| Crystal | Symmetry | Method | Remark | Energy of mixing ΔE_mix (reference states: LaCoSi and LuCoSi, both in space group P4/nmm) [meV/atom] |
|---|---|---|---|---|
| tetragonal lanthanum lutetium cobalt silicide (LaLu3Co4Si4) | I4mm | rev-vdW-DF2 | doubtful: it includes the strain energy of another functional's geometry | 31.49 |